| Crystal | Space group | System | Method | Remark | Result |
|---|---|---|---|---|---|
| RuCoSi2(100) | P2_1, No. 4 | 4.6 Å thick | optB88-vdW | - | work function Φ 4.7 eV |
| MgSiO3(100) | C2/m, No. 12 | 10.3 Å thick | PBE | - | ionization energy 6.5 eV |
| HfSnO4(100) | P2_1/m, No. 11 | 11.3 Å thick | PBE | - | surface energy per unit area 1.1 J m⁻² |
| ordered MnSe0.75Te0.25 | Amm2, No. 38 | - | PBE+D3(BJ) | - | volume 19 Å³/atom |
| SnSi6C | P1, No. 1 | Mg dopant on a Sn site, 1-in-4 replacement | PBE | doubtful: it includes the strain energy of another functional's geometry | substitution energy -0.3 eV |
| pyrite CoS2(001) | - | 5.4 Å thick | PBE | - | magnetic moment per atom 0.3 μB per atom |
| SnSiO4 | Pmn21 | - | rigid-ion Morse (force field) | - | volume 10 Å³/atom |
| Ti5NiBSi2 | Amm2, No. 38 | - | PBEsol | - | average distance between Ni and its 2 nearest neighbours 2.112 Å |
| rock salt PbSe(001) | - | 6.2 Å thick | rSCAN | - | surface energy per unit area 0.2 J m⁻² |
| C | - | substitutional B impurity in a sheet, 1-in-54 replacement | SevenNet-0 (machine-learned potential) | - | substitution energy 0.3 eV |
| WTaTe4 | P-6m2, No. 187 | Sc dopant on a W site, dopant: Sc, 25% | WC | - | DOS within ~0.4 eV of EF 0.653 states/eV per atom |
| BeHg2Zn2Te5 | R3m, No. 160 | - | PBE | - | compression modulus 40 GPa |
| W2Re | Fmmm | (001) surface, 13.2 Å film | PBEsol | doubtful: it includes the strain energy of another functional's geometry | surface energy per unit area 3.7 J m⁻² |
| FeCo2(0001) | P-3m1, No. 164 | 6.2 Å thick | PW91 | - | DOS within ~0.2 eV of EF 1.132 states/eV per atom; spin polarization near the Fermi level -71.02 %; maximum local spin moment 2.568 μB |
| brucite-type H2FeO2 | - | sheet, 2L | vdW-DF | - | ionization energy 1.8 eV |
| HfRu | - | (110) film, about 9 Å thick | PBE | - | DOS within ~0.2 eV of EF 0.607 states/eV per atom |